Calculated properties

A neutral Cl-site vacancy (site 1 of 2) in Na₂SrSnCl₆ [No. 146] (30 atoms per supercell, pure elements as reference) was studied in PET-OMat-S (machine-learned potential), where its formation energy equals 3.64 eV.
A neutral Rh-site vacancy in Fe₄RhPt [No. 216] (24 atoms per supercell, pure elements as reference) was studied in mBEEF, where its formation energy equals 2.35 eV.